When CdVO3 [Pnma] is calculated with r2SCAN+U, the average volume of cadmium atoms by Bader partitioning is 15.2 Å³, the average volume of vanadium atoms by Bader partitioning is 7.9 Å³ and the average volume of oxygen atoms by Bader partitioning is 14.7 Å³.
We ran r2SCAN+rVV10 on BiIn2S4 [P4/nnc] and found that its electron effective mass is 0.54 mₑ.